With r2SCAN+rVV10 with PBEsol's Born charges and ε∞, we obtain for CaTiO3 with the perovskite structure ((001) film clamped to the lattice of LaNiO3, space group P21/m, pseudocubic axes a ≤ b, single domain at 0 K and fixed strain) (remark: this method missed its lab check; a very soft mode makes the permittivity uncertain normal to the film; functionals disagree over twofold along one direction; r2SCAN+rVV10 overestimates undoped CaTiO3's permittivity) a minimum principal static relative permittivity of 330, an intermediate principal component of the diagonalized static dielectric tensor of 349 and a highest principal value of the static permittivity tensor of 580.